First-principles data

| formula | space group | system | method | result |
|---|---|---|---|---|
| Pd₅Se (010) | C2/m | t_film = 6.5 Å | DFT (LDA) | density of electronic states g(E) within roughly 0.2 eV on either side of the Fermi level 0.933 states/eV per atom |
| ZnSrSi | P-6m2 | - | DFT-HSE06 | density of electronic states g(E) within roughly 0.4 eV on either side of the Fermi level 0.242 states/eV per atom |
| CuRh₃Y₂ | R-3m | - | DFT-r2SCAN | density of electronic states g(E) within roughly 0.4 eV on either side of the Fermi level 0.690 states/eV per atom |
| InLaPo₂ | Amm2 | - | DFT-HSE06 | cell parameter a 4.758 Å; length of lattice vector b 4.540 Å; unit-cell edge length c 12.33 Å; D_calc 8.373 g cm⁻³; average nearest-neighbor distance 3.138 Å; shortest interatomic distance 2.949 Å |
| TiMnIrSn | F-43m | neutral Ir-on-Mn antisite, 32-atom cell | LAK | maximum atom-resolved spin moment 3.683 μB |
| Sc8Te | P-62m | (10-10) surface, 7.2 Å film | PET-OMat-S (machine-learned potential) | surface formation energy 1.19 J/m2 |
| GaY₂Si₂ | Immm | - | r²SCAN+D3(BJ) | formation enthalpy -0.80 eV/atom |
| Pb2Cd2S3Te | Cm | - | DFT-HSE06 | formation enthalpy -0.53 eV/atom |